{"formula": "Al2Ca3P4", "sg": "C2/c", "case": "aluminum on the calcium site, Wyckoff 4e, x = 0, y = 0.1, z = 0.25", "xc": "r2SCAN with HSE06 band edges", "unpaired electrons (charge +1)": 0.00, "unpaired electrons (charge 0)": 1, "unpaired electrons (charge -1)": 0.00}
{"formula": "Cr5B3(110) slab", "sg": "I4/mcm", "case": "outermost layer B, subsurface Cr4B2", "xc": "r²SCAN", "work function [eV]": 5.03, "expt.": "Cr5B3 (I4/mcm): work function 2.74 eV (298 K)"}
{"formula": "KDyS2", "sg": "R-3m", "case": "Zr on Dy's site", "xc": "r2SCAN+rVV10 with HSE06 band edges", "remark": "further charges may be stable", "emission width at 300 K (hole capture at charge 0) [eV]": 0.37}
{"formula": "La2Si3O9(10-11) slab", "sg": "P6_3/m", "case": "outermost layer SiO, subsurface O, from the bulk band edges", "xc": "r²SCAN", "electron affinity [eV]": 1.76}
{"formula": "Be2Ge2As3P", "sg": "C2", "case": "phosphorus vacancy", "xc": "DD-RSH-CAM", "transition level above valence band (+1/0) [eV]": 0.38, "transition level below conduction band (+1/0) [eV]": 0.96, "transition level above valence band (0/-1) [eV]": 0.76, "transition level below conduction band (0/-1) [eV]": 0.58}
{"formula": "Co2ErB2(101) slab", "sg": "I4/mmm", "case": "outermost layer B, subsurface Co", "xc": "r²SCAN", "surface energy [J/m²]": 2.78}
{"formula": "Yb3Pd2Ga9", "sg": "Immm", "case": "(100) surface, ending in Yb3Pd2Ga9 over Yb3Pd2Ga9", "xc": "r²SCAN", "tensile surface stress averaged over directions [N/m]": 1.9}
{"formula": "VTiLa2O6(10-1) slab", "sg": "P2_1/c", "case": "outermost layer O, subsurface O and O, from the bulk band edges", "xc": "r2SCAN+U", "ionization potential [eV]": 3.22}